First-principles data

[r²SCAN+D4] hexagonal LiSr2AgSb2 [P-6m2]: volume = 28.1 Å³/atom
[TASK] rhombohedral MgAl2Se4 [R-3m], keeping the MgAl2S4 lattice: theoretical band gap = 2.50 eV
[DFT (r2SCAN)] tetragonal BeHgGeS4 [I-4], keeping the BeHgGeSe4 lattice: lowest optical phonon at the zone centre (negative if imaginary) = 41.14 cm⁻¹
[r²SCAN+rVV10] LiNi2IO6 [R3]: volume = 10.3 Å³/atom